monoclinic HfO₂, interstitial Co atom, total magnetization (μB): 2 for q = +1, 1 for q = 0, metastable minimum for q = 0 by r2SCAN (remark: such values missed their lab check) → relaxation energy (charge +1, from the geometry of charge 0) 0.96 eV, Huang Rhys factor (charge +1, from the geometry of charge 0) 41, effective phonon energy (charge +1, along the +1/0 configuration coordinate) 18 meV, relaxation energy (charge 0, from the geometry of charge +1) 0.97 eV, Huang Rhys factor (charge 0, from the geometry of charge +1) 37, effective phonon energy (charge 0, along the +1/0 configuration coordinate) 21 meV